According to hybrid DFT (HSE06), a complex of added fluorine and a trivalent carbon center (back-bonded to three Si) near the interface in SiO2-covered polar-face 4H-SiC (interface 2 (SiO2 on the carbon face, (000-1), of 4H-SiC), 0.9 Å into the 4H-SiC) (remark: one site in one model; the site was built around H, so may be tight; a lower structure may be missing; not checked against measurements) has a binding energy (positive if bound) relative to interstitial F 7.3 Å into the 4H-SiC (Fermi level at the VBM of 4H-SiC) of 3.59 eV, a binding energy (positive if bound) relative to interstitial F 7.3 Å into the 4H-SiC (Fermi level at mid-gap of 4H-SiC) of 4.22 eV and a binding energy (positive if bound) relative to interstitial F 7.3 Å into the 4H-SiC (Fermi level at the CBM of 4H-SiC) of 1.36 eV.